{"compound": "Na2HgSnS4", "space_group": "I-4, No. 82", "method": "r2SCAN", "ρ_calc [g/cc]": 3.80, "energy above the convex hull of competing phases [meV atom⁻¹]": 36, "atomisation energy per atom [eV atom⁻¹]": 3.01}
{"compound": "W3Te2Br2", "space_group": "R3", "method": "HSE06", "calculated smallest direct gap [eV]": 2.06}
{"compound": "Ca2Ni2O5", "space_group": "Pbam, No. 55", "method": "r2SCAN+U", "ρ_calc [g/cc]": 4.60, "energy above the convex hull of competing phases [meV atom⁻¹]": 96, "DOS(E_F) [per eV per atom]": 0.25}
{"compound": "elpasolite K2NaAlH6", "method": "r2SCANh", "calculated smallest direct gap [eV]": 4.10, "ρ_calc [g/cc]": 1.72, "energy above the convex hull of competing phases [meV atom⁻¹]": -31}
{"compound": "NbCoB2", "space_group": "Pnma, No. 62", "method": "r2SCAN+rVV10", "formation energy per atom [eV atom⁻¹]": -0.62}
{"compound": "zinc silicofluoride", "space_group": "R-3, No. 148", "method": "PBE", "ρ_calc [g/cc]": 3.57, "energy above the convex hull of competing phases [meV atom⁻¹]": 19, "atomisation energy per atom [eV atom⁻¹]": 4.39}
{"compound": "NaLaVO4", "space_group": "P2_1/c, No. 14", "method": "r2SCAN+U", "ρ_calc [g/cc]": 4.65, "energy above the convex hull of competing phases [meV atom⁻¹]": 83}
{"compound": "SrAlSbTe4", "space_group": "P2/c", "method": "r2SCAN", "calculated smallest direct gap [eV]": 0.88}
{"compound": "h-yttrium orthoferrite", "space_group": "P6_3/mmc, No. 194", "method": "PBE", "ρ_calc [g/cc]": 5.04, "energy above the convex hull of competing phases [meV atom⁻¹]": 31, "atomisation energy per atom [eV atom⁻¹]": 6.12, "observed": "YFeO3 (perovskite, Pnma): density 5.667 g/cm³ (from unit-cell volume)"}
{"compound": "CoZrI5Br", "space_group": "C2/m", "method": "r2SCAN+U", "formation energy per atom [eV atom⁻¹]": -0.84}
{"compound": "Cs2SnI", "space_group": "I-4", "method": "r2SCAN+rVV10", "ρ_calc [g/cc]": 4.06, "energy above the convex hull of competing phases [meV atom⁻¹]": 71, "atomisation energy per atom [eV atom⁻¹]": 2.67}
{"compound": "LuMo3B8", "space_group": "P6/mmm, No. 191", "method": "r2SCAN", "average volume per atom [Å3/atom]": 9.2}